β-Si$_3$N$_4$, titanium–vacancy complex (Ti$_{Si}$–Vac$_{N}$), N site, CN = 3 (Si), d$_{avg}$ = 1.73 Å, M = 1 μB (q = 0), 0 μB (q = -1); HSE06 + one-dimensional multiphonon theory (remark: other routes probably dominate; such values missed their lab check badly, and real capture can be far faster); direct multiphonon electron capture cross-section at room temperature, charge state 0 6.2e-24 cm²; direct multiphonon electron capture cross-section at 150 K, charge state 0 1.6e-24 cm²; direct multiphonon electron capture cross-section at 450 K, charge state 0 3.7e-23 cm²; electron trapping coefficient at room temperature via direct multiphonon emission, trap charge state 0 prior to capture 8.6e-17 cm³/s; apparent activation energy for thermally activated electron capture, from σ$_n$(T) near 300 K, capture at charge 0 0.09 eV
SiOC(CH$_3$)(CHC(CH$_3$)(O)) on Rh(100); rev-vdW-DF2; shortest C–Rh bond length between adsorbate and surface 2.20 Å; shortest O–Rh bond length between adsorbate and surface 2.08 Å; shortest Si–Rh bond length between adsorbate and surface 2.34 Å; longest C-C bond length in the adsorbate 1.52 Å; longest C-O bond length in the adsorbate 1.40 Å; O-Si bond length of the adsorbed species 1.69 Å